Computed values

At the r2SCAN+rVV10 level, orthorhombic BaYbMgAs2 [Cmc2_1, No. 36] shows a formation energy of -1.31 eV per atom.
At the r2SCAN+rVV10 level, tetragonal Ag3Ga3SiSe8 [P-4, No. 81] shows a field gradient Vzz (Si) of 1.00 ×10²¹ V/m² and a field gradient's asymmetry (Si) of 0.00.
According to DFT (r2SCAN), orthorhombic ScNiSn2 [Cmcm, No. 63] has a quadrupole coupling size (Ni) of 5.66 MHz, a highest NQR line (Ni) of 2.83 MHz, a field gradient Vzz (Sn) of 15.8 ×10²¹ V/m² and a field gradient's asymmetry (Sn) of 0.57.
According to DFT (r2SCAN), trigonal Ca3Au2Zn2P4 [P-3m1, No. 164] has a nearest neighbours (Au–P) of 2.41 Å, a nearest neighbours (Zn–P) of 2.48 Å, a nearest neighbours (Ca–P) of 2.98 Å and a nearest neighbours (Ca–Au) of 3.14 Å.
According to DFT (r2SCAN), hexagonal Hf2ZrB6 [P6/mmm, No. 191] has a theoretical band gap of 0.00 eV.
According to r2SCAN+rVV10, Cd2Sb3I [C2/c] has a theoretical least direct gap of 1.36 eV and a theoretical band gap with spin-orbit coupling of 1.12 eV.
At the r2SCAN+rVV10 level, monoclinic Au5Sn2Sb2 [C2/m, No. 12] shows a plasma frequency of 4.71 eV, a rms Fermi velocity of 7.61 ×10⁵ m/s, a resistivity times mean free path of 18.0 ×10⁻¹⁶ Ω m², a lowest plasma frequency of 3.66 eV, a highest plasma frequency of 5.20 eV and a resistivity times mean free path along best axis of 15.3 ×10⁻¹⁶ Ω m².
According to r2SCAN+U, Ba2SnVO6 [I4/mmm] has an electron density of states mass of 5.4 m_e, an effective density of conduction states at 300 K of 3.1e+20 per cm³, a distance to the next conduction band of its spin of 0.11 eV, a hole mass of 7.0 m_e, a hole density of states mass of 6.2 m_e and an effective density of valence states at 300 K of 3.8e+20 per cm³.
According to DFT (r2SCAN), orthorhombic LaRu2P [Cmcm, No. 63] has a log moment slope with log volume of 6.32 and a hydrostatic bulk modulus of 149 GPa.
At the r2SCAN+rVV10 level, triclinic C7H4N3OTl [P-1, No. 2] shows an elastic constant (C24) of -7.4 GPa, an elastic constant (C25) of 3.5 GPa, an elastic constant (C26) of -4.7 GPa, an elastic constant (C34) of -1.1 GPa, an elastic constant (C35) of -3.0 GPa and an elastic constant (C36) of -3.8 GPa.
At the DFT (r2SCAN) level, monoclinic Ca4Cu2Al3 [C2/m, No. 12] shows a theoretical band gap of 0.00 eV.
At the r2SCAN+rVV10 level, orthorhombic ammonium azide ((NH4)(N3)) [Pmna, No. 53] shows a hole mass (along b) of 2.7 m_e, a hole mass (along a) of 6.1 m_e and a hole mass (along c) of 10 m_e.
According to r2SCAN+U+rVV10, monoclinic K2WBr4Cl2 [C2/m, No. 12] has a field gradient Vzz (Br) of 25.7 ×10²¹ V/m², a field gradient's asymmetry (Br) of 0.08, a quadrupole coupling size (Br) of 191 MHz, a highest NQR line (Br) of 95.8 MHz, a field gradient Vzz (Cl) of 10.9 ×10²¹ V/m² and a field gradient's asymmetry (Cl) of 0.51.
At the DFT (r2SCAN) level, Ni21Sn2B6 [Fm-3m] shows a plasma frequency of 2.92 eV, a rms Fermi velocity of 2.48 ×10⁵ m/s, a resistivity times mean free path of 15.9 ×10⁻¹⁶ Ω m² and a spin polarisation of current of 7 %.
At the DFT (r2SCAN) level, monoclinic Pd2PtAu2 [C2/m, No. 12] shows an electrons per atom (filled shells, Pd 4d) of 9.3, a band centre from the Fermi level (filled shells, Pd 4d) of -2.28 eV, an electrons per atom (filled shells, Pt 5d) of 9.1, a band centre from the Fermi level (filled shells, Pt 5d) of -2.45 eV, an electrons per atom (filled shells, Au 5d) of 9.7 and a band centre from the Fermi level (filled shells, Au 5d) of -4.01 eV.
According to DFT (r2SCAN), orthorhombic YAu3In [Pmmn, No. 59] has a unscreened plasma energy of free electrons of 4.81 eV, a least unscreened plasma energy over polarisations of 4.48 eV, a lowest plasmon of 11.67 eV, a plasmonic quality −ε1/ε2 at 633 nm of 0.74, a sunlight absorbed by an opaque piece of 31 % and a daylight through a 10 nm film of 33 %.
At the r2SCAN+rVV10 level, monoclinic C12H13N3O4 [Cc, No. 9] shows an elastic constant (C11) of 23.7 GPa, an elastic constant (C12) of 5.9 GPa, an elastic constant (C13) of 2.6 GPa, an elastic constant (C22) of 46.8 GPa, an elastic constant (C23) of 24.3 GPa and an elastic constant (C33) of 26.0 GPa.
According to DFT (r2SCAN), tetragonal cadmium oxyorthosilicate (Cd3SiO5) [P4/nmm, No. 129] has a nearest neighbours (Si–O) of 1.63 Å and a nearest neighbours (Cd–O) of 2.14 Å.
According to r2SCAN+rVV10, monoclinic C3H6BiN9O [P2_1/c, No. 14] has an electrons per atom (filled shells, O 2p) of 4.6, a band centre from the valence band top (filled shells, O 2p) of -4.02 eV, an electrons per atom (filled shells, N 2p) of 3.2, a band centre from the valence band top (filled shells, N 2p) of -4.63 eV, an electrons per atom (filled shells, H 1s) of 0.6 and a band centre from the valence band top (filled shells, H 1s) of -4.94 eV.
At the DFT (r2SCAN) level, triclinic AgBi6O4(AsO4)4 [P-1, No. 2] shows an electrons per atom (filled shells, Ag 4d) of 9.4, a band centre from the valence band top (filled shells, Ag 4d) of -2.69 eV, an electrons per atom (filled shells, Bi 6s) of 1.8, a band centre from the valence band top (filled shells, Bi 6s) of -8.05 eV, an electrons per atom (filled shells, Bi 6p) of 1.3 and a band centre from the valence band top (filled shells, Bi 6p) of -3.64 eV.
At the r2SCAN+rVV10 level, triclinic C10H12CdN4O4 [P-1, No. 2] shows a hole density of states mass of 18 m_e, an effective density of valence states at 300 K of 1.9e+21 per cm³ and a distance to the next valence band of 0.07 eV.
According to DFT (r2SCAN), orthorhombic Mg2NiP [Amm2, No. 38] has an interband ε2 (3 eV) of 11 and an interband ε2 (5 eV) of 5.8.
According to r2SCAN+SOC, orthorhombic rubidium vanadyl phosphate (RbVO(PO4)) [P2_12_12_1, No. 19] has a spin magnetisation of 0.09 T.
According to hybrid DFT (HSE06), triclinic CuCdCl4·4H2O [P-1, No. 2] has a theoretical least direct gap of 3.61 eV.